Calculated properties

formula  system  functional  remark  lower-bound estimate of the decadic logarithm of the uptake-rate ratio of TiN(100) to SiO$_2$ at 150 °C  lower-bound estimate of the decadic logarithm of the uptake-rate ratio of TiN(100) to SiO$_2$ at 250 °C  lower-bound estimate of the decadic logarithm of the uptake-rate ratio of TiN(100) to SiO$_2$ at 350 °C  upper limit of log10 of the uptake rate on TiN(100) over that on SiO$_2$ at 150 °C  upper limit of log10 of the uptake rate on TiN(100) over that on SiO$_2$ at 250 °C  upper limit of log10 of the uptake rate on TiN(100) over that on SiO$_2$ at 350 °C
bare TiN(100) versus amorphous SiO2 with 4.1 OH per nm²  initial uptake of bis(cyclopentadienyl)dimethylhafnium with no inhibitor, precursor at 10 Pa  transition-state theory on r2SCAN+rVV10 (no better than guessing on published processes)  this method missed its lab check on sticking probabilities; first steps on ideal surfaces, not a film's selectivity; one patch of a glass that a learned potential made; the limits are for a further step that takes 1 s or no time; the slab has a lower form; this approach missed its lab check on selectivity  -10.2  -9.4  -9.6  -5.5  -5.5  -5.2